We ran r2SCAN shifted to the HSE06 gap on As1 Cl1 O4 Th1 in C2/m and found that its RI (long-wavelength limit) is 1.82, its high-frequency dielectric constant ε_∞ is 3.31, its refractive index n (λ = 589 nm) is 1.84, its double refraction at long wavelengths is 0.104, its 589 nm birefringence is 0.112 and its V_d is 45.
When WO2F in C2/c is calculated with r2SCAN+U shifted to the HSE06 gap, the RI (long-wavelength limit) is 2.62, the high-frequency dielectric constant ε_∞ is 6.87, the double refraction at long wavelengths is 1.186, the 589 nm birefringence is 0.045, the direct absorption edge (α = 1 μm⁻¹) is 1.68 eV and the calculated absorption threshold measured from the band-gap energy is 1.51 eV.
When C12H14FeN4O6 in P-1 is calculated with r2SCAN+rVV10 shifted to the HSE06 gap, the RI (long-wavelength limit) is 1.87, the high-frequency dielectric constant ε_∞ is 3.48, the double refraction at long wavelengths is 0.655, the 589 nm birefringence is 0.658, the direct absorption edge (α = 1 μm⁻¹) is 1.78 eV and the calculated absorption threshold measured from the band-gap energy is 0.00 eV.
We ran r2SCAN+rVV10 shifted to the HSE06 gap on C7H7NO6Sr in P-1 and found that its RI (long-wavelength limit) is 1.70, its high-frequency dielectric constant ε_∞ is 2.88, its refractive index n (λ = 589 nm) is 1.73, its double refraction at long wavelengths is 0.273, its 589 nm birefringence is 0.303 and its V_d is 30.
We ran r2SCAN+rVV10 shifted to the HSE06 gap on Am1 Cr1 O6 in C2 and found that its RI (long-wavelength limit) is 2.24, its high-frequency dielectric constant ε_∞ is 5.04, its refractive index n (λ = 589 nm) is 2.39, its double refraction at long wavelengths is 0.432, its 589 nm birefringence is 0.569 and its direct absorption edge (α = 1 μm⁻¹) is 2.52 eV.
When C10H12MoO2S4 in P-1 is calculated with r2SCAN+rVV10 shifted to the HSE06 gap, the RI (long-wavelength limit) is 2.22, the high-frequency dielectric constant ε_∞ is 4.93, the refractive index n (λ = 589 nm) is 2.11, the double refraction at long wavelengths is 0.536, the 589 nm birefringence is 0.788 and the direct absorption edge (α = 1 μm⁻¹) is 1.74 eV.
When GaCrWO6 in P42nm is calculated with r2SCAN+U shifted to the HSE06 gap, the RI (long-wavelength limit) is 2.29, the high-frequency dielectric constant ε_∞ is 5.25, the refractive index n (λ = 589 nm) is 2.39, the double refraction at long wavelengths is 0.112, the 589 nm birefringence is 0.114 and the V_d is 17.
We ran r2SCAN shifted to the HSE06 gap on Ba1 Np1 O6 Pt1 in P312 and found that its RI (long-wavelength limit) is 2.18, its high-frequency dielectric constant ε_∞ is 4.74, its refractive index n (λ = 589 nm) is 2.28, its double refraction at long wavelengths is 0.209, its 589 nm birefringence is 0.260 and its V_d is 14.